DFT results

| crystal | symmetry | system | functional | result |
|---|---|---|---|---|
| Sc6O | P-31m | at 1 GPa | r2SCAN | change in cell volume -1.382 % |
| SrLaGa2 | Amm2 | - | MS2 | calculated energy band gap 0.00 eV |